Computed values

With PBEsol ΔSCF on r²SCAN+rVV10 geometries, we obtain for a Cl atom (bonded to Zr, and to Al of the surface; one of 2 alike) of intact adsorbed ZrCl4 on (0001) surface of AlN with three fluorine atoms for every four outermost aluminum atoms (coverage 1.00 × 10¹⁴ cm⁻²) (remark: its lab check passed, but had no case like this; the slab has an unscreened polarization field; the slab's own field lowers the top's lines by roughly 0.55 eV against the substrate's; a bond of the surface opens) a BE(Cl 2p3/2) relative to E_vac of the surface prior to adsorption (single-line experimental calibration) of 205.56 eV.
With r²SCAN+rVV10, we obtain for the reaction N-H* + Ga(NMe2)3 → N-Ga(NMe2)2* + HNMe2 (first ligand exchange) on β-Si3N4(0001) surface with 6.0 NH2/nm² and 6.0 NH/nm² (computational cell spanning 1.50 nm^2) a theoretical thin-slab band gap with surface states for the starting surface of 3.70 eV, a theoretical band gap of the thin slab at the transition state (surface states included) of 3.64 eV and a theoretical thin-slab band gap including surface states after the reaction and removal of any gaseous product of 3.57 eV.
Calculations on a surface Ti atom (bonded to 9 Ti, and to O of the adsorbate; level with the adsorbate-free surface's top heavy atom) beside reacted EtOH (split into C2H5O (on Ti) and H (on Ti)) on clean Ti(0001) (coverage 0.84 × 10¹⁴ cm⁻²) with PBEsol ΔSCF on r²SCAN+rVV10 geometries (remark: its lab check passed, but had no case like this; other products may be lower) yield a Ti 2p3/2 binding energy (referenced to the Fermi level, calibrated to one measured line) of 453.81 eV and a Ti 2p3/2 binding energy shift relative to the substrate peak of 0.08 eV.
With HSE, we obtain for the Ca–Cu complex (Ca_Al–Cu_i) in sapphire (aluminium oxide) (charge -1, spin 1/2, about C3 symmetry, nucleus: Cu with 6 O at 2.10 to 2.24 Å and 1 Al at 2.14 Å, part of the defect, 2.14 Å from the atom with the most spin) (remark: transition-metal guests' couplings missed their lab check; this charge is never the stable one; much of the isotropic part may be the PAW potential's error; the orbital term is left out, and may be large) a ⁶³Cu principal hyperfine coupling constant (smallest in magnitude) of 1888 MHz, an intermediate-magnitude principal value of the ⁶³Cu hyperfine tensor of 1888 MHz, a largest-magnitude principal ⁶³Cu HFCC of 2143 MHz and a core-polarization contribution to the isotropic hyperfine coupling constant of ⁶³Cu of 2.89 MHz.
Calculations on the aqueous half-reaction [Cu(C3H4N2)3(H2O)2]²⁺ + e⁻ ⇌ [Cu(C3H4N2)3]⁺ + 2 H2O (ligand, in any protonation state: imidazole) with r²SCAN-D4/SMD//B3LYP-D4 with no outer waters and a literature proton hydration energy (remark: the same calculation in ωB97M-V/SMD missed its lab check; the method's mean absolute error on like measurements is 0.26 V) yield a standard redox potential (vs. SHE) of 0.17 V.
Calculations on the cleavage of the Si-N bond in Si(NHSiH3)(NH2)2-NHSiH3 (Si3N4 cluster model) by aqueous F⁻ in the presence of NH4⁺ (3 additional explicit water molecules, 1 M preassociated etchant, associative pathway) with ωB97M-V/C-PCM//B3LYP-D4 (remark: this method missed its lab check) yield a Gibbs free energy of the reactant complex relative to the separated reactants at 25 °C of 28.1 kJ/mol, a G(TS1) − G(separated reactants) for Si–F formation at 25 °C of 56.1 kJ/mol, a ΔG for forming the first intermediate, an adduct, from the separate reactants at 25 °C of 38.7 kJ/mol, a ΔG of TS2 vs. separated reactants (H transfer, 25 °C) of 53.4 kJ/mol, a ΔG(separated reactants → adduct Int2) at 25 °C of 32.0 kJ/mol and a ΔG(TS3, Si–N cleavage) vs. separated reactants at 25 °C of 36.1 kJ/mol.
With transition-state theory on HSE06-D3(BJ)//r²SCAN+rVV10, we obtain for the etch step *GaF + *NH + HF(g) → *GaF-F + *NH-H (HF splitting its H-F bond over GaF and NH) on GaN(10-10), with one F on each top Ga and one H on each top N (0.99 nm² cell) (remark: not checked against measurements) a decadic logarithm of the barrier-crossing frequency per vacant site in s⁻¹ from the gas at 1 Torr and 25 °C of -19.5, a decadic logarithm of the barrier-crossing frequency per vacant site in s⁻¹ from the gas at 1 Torr and 250 °C of -10.2, a decadic logarithm of the barrier-crossing frequency per vacant site in s⁻¹ from the gas at 1 Torr and 600 °C of -5.2, a log10 k (k in s⁻¹, reaction from the adsorbed state, 25 °C) of -17.8, a log10 k (k in s⁻¹, reaction from the adsorbed state, 250 °C) of -5.0 and a log10 k (k in s⁻¹, reaction from the adsorbed state, 600 °C) of 1.8.
Calculations on an O atom (bonded to 2 In and 2 Zn; 3.34 Å from the defect) at interstitial H (charge -1; as H on metal; nearest metals In at 2.0 Å, In at 2.1 Å, In at 2.8 Å, In at 3.0 Å and Zn at 3.0 Å) in amorphous oxide of In and Zn in the atomic ratio 2:1 with LAK on r²SCAN geometries (remark: such values missed their lab check; a learned potential made the glass; usually not the lowest form at this charge; includes a lasting rearrangement of the glass) yield an electric quadrupole coupling constant C_Q of the O-17 nucleus of 1.73 MHz.
With transition-state theory with Eckart tunneling on PW6B95-D3(BJ)//ωB97X-D3(BJ), we obtain for the protonolysis reaction RuCl2(CO)3(g) + HCOOH(g) → Ru(HCOO)Cl(CO)3(g) + HCl(g) (remark: the same calculation in ωB97M-V missed its lab check on rates; overstated, as the saddle lies below the reactants) a log10 of the high-pressure-limit rate constant (cm³ molecule⁻¹ s⁻¹) at 100 °C of -11.8, a log10 of the high-pressure-limit rate constant (cm³ molecule⁻¹ s⁻¹) at 200 °C of -12.5, a log10 of the high-pressure-limit rate constant (cm³ molecule⁻¹ s⁻¹) at 300 °C of -12.9 and a log10 of the high-pressure-limit rate constant (cm³ molecule⁻¹ s⁻¹) at 400 °C of -13.2.
Calculations on the abstraction reaction IrCl(CO)3 + SiCl3 → Ir(CO)3 + SiCl4 in the gas phase with ωB97X-D3(BJ) yield an activation entropy at 298 K and 1 bar relative to the separated reactants on the doublet surface of -190.8 J/(mol K) and a ZPE(TS) − ΣZPE(isolated reactants) for the doublet path of 1.0 kJ/mol.
With LDA + Kubo-Greenwood on PBEsol geometries, we obtain for randomly distributed Si_Cr substitutional defects in trichromium silicide (Pm-3n, cubic) (Mott two-current model, 6.2 in every 100 lattice sites, equivalent to 8% of Cr sites, spins initialized ferromagnetically, lattice vibrations neglected, direction-averaged) (remark: spin mixing could raise it) an electrical resistivity in the T → 0 limit of 74.6 μΩ·cm and a ρ_res/c (c = defect concentration) of 12 μΩ cm per % of sites.
With DD-PBE0 on HSE06 geometries, we obtain for the Sn–Cu complex (Sn_Hf–Cu_i) in monoclinic hafnium dioxide (charge 0, spin 1/2, about C1 symmetry, nucleus: Cu with 3 O at 1.97 to 2.03 Å, 1 Sn at 2.45 Å and 2 Hf at 2.75 Å, part of the defect, 2.45 Å from the atom with the most spin) (remark: not checked against measurements; this charge is never the stable one) an e²Qq/h for ⁶³Cu of -32.0 MHz.